r2SCAN+rVV10 predicts that SiH2(NHtBu)2 adsorbed on bare hexagonal La2O3(0001) (molecularly adsorbed at 0.83 per nm²) (remark: not checked against measurements) has an E_ads (negative for stable adsorption) of -1.75 eV.
optB88-vdW//rev-vdW-DF2 predicts that AlH3(N(CH3)3) adsorbed on Ir(111) precovered with 6.8 Cl per nm² (1.03 nm² cell) (remark: the same calculation in rev-vdW-DF2 missed its lab check on clean surfaces; an adsorbed state may be short-lived; it may split as it lands) has an adsorption energy (negative values indicate binding) of -4.74 eV.
RPBE//rev-vdW-DF2 gives atomic I adsorbed on Si-terminated CoSi2(111) precovered with 0.7 iPr-dad per nm² (1.49 nm² cell, iPr-dad: 1,4-diisopropyl-1,4-diazabutadiene) (remark: the same calculation in rev-vdW-DF2 missed its lab check on clean surfaces) an adsorption energy (negative values indicate binding) of -1.99 eV.
r2SCAN+rVV10 predicts that WCl₅ on a GaN(0001) slab with NH₂ on three out of four top Ga atoms and NH₃ on the others (molecularly adsorbed at 0.95 per nm²) (remark: not checked against measurements; the slab has an unscreened polarization field; a bond of the surface opens) has an E_ads (negative for stable adsorption) of -1.00 eV.
optB88-vdW//rev-vdW-DF2 predicts that NH₃ adsorbed on the Mo(321) surface precovered with 6.3 × 10^14 I atoms/cm² (supercell area of 1.11 nm²) (remark: the same calculation in rev-vdW-DF2 missed its lab check on clean surfaces) has an adsorption energy (negative values indicate binding) of -1.04 eV and a change in adsorption energy relative to the clean surface (positive = weaker binding) of 0.15 eV.
RPBE//rev-vdW-DF2 gives AlH₂Cl* on Al/Cu-terminated η2-CuAl(001), Miller indices in the b < c < a setting (remark: the same calculation in rev-vdW-DF2 missed its lab check) an adsorption energy (negative values indicate binding) of -1.63 eV and a reaction energy of formation from solid aluminum, gaseous HCl and gaseous H₂ of -1.83 eV.
HSE06-D3//r2SCAN+rVV10 predicts that SiH3(NMe2) adsorbed on bare tetragonal SrTiO3(001), SrO-ended (molecularly adsorbed at 0.83 per nm²) (remark: not checked against measurements; the real surface's reconstruction is left out) has an E_ads (negative for stable adsorption) of -2.42 eV.
rev-vdW-DF2 gives adsorbed N₂H₄ on Rh(100) (remark: this method missed its lab check) an adsorption energy (negative values indicate binding) of -1.68 eV and a formation energy ΔEf with respect to gaseous NH₃ and H₂ of 0.22 eV.
rev-vdW-DF2 predicts that Al(hfac)(CH3)2 adsorbed on Al/Cu-terminated θ-CuAl2(101) (hfac: hexafluoroacetylacetonate) (remark: this method missed its lab check; some starts fell apart, so it may be short-lived) has an adsorption energy (negative values indicate binding) of -1.76 eV and a formation energy with Al(s), CH₄(g), H₂O(g), HF(g) and H₂(g) as reference species of 7.40 eV.
vdW-DF2 predicts that SiMe3(NHSiMe3) adsorbed on bare Pd(111) (coverage 0.95 per nm², intact) (remark: the same calculation in r2SCAN+rVV10 missed its lab check) has an E_ads (negative for stable adsorption) of -0.80 eV.
optB88-vdW//rev-vdW-DF2 predicts that adsorbed SiH₃CH₃ on CoSi(100) (mixed Co/Si termination, 13.7 Si/nm² preadsorbed) (supercell area of 1.17 nm²) (remark: the same calculation in rev-vdW-DF2 missed its lab check on clean surfaces) has an adsorption energy (negative values indicate binding) of -0.41 eV.
r2SCAN+rVV10 gives HfCp(NMe2)3 adsorbed on a free monolayer of WS2 (coverage 0.72 per nm², intact) (remark: not checked against measurements) an E_ads (negative for stable adsorption) of -0.74 eV.